First-principles data

With PBE+D3(BJ), we obtain for Mg5S3Se2(11-20) (R3m) (8.2 Å thick) an electron affinity of 3.1 eV.

With HSE06@PBE, we obtain for a neutral native N interstitial in wurtzite aluminum nitride (36-atom supercell at -0.5% (0001) epitaxial strain) a theoretical largest gap near EF of 1.890 eV, a theoretical gap between the highest occupied and lowest unoccupied levels of 1.762 eV, a total magnetic moment per cell of 1 μ_B and a largest local magnetic moment (spin contribution) of 0.221 μ_B. As measured, undoped AlN (2H, P63mc) has a band gap of 6.2 eV (direct).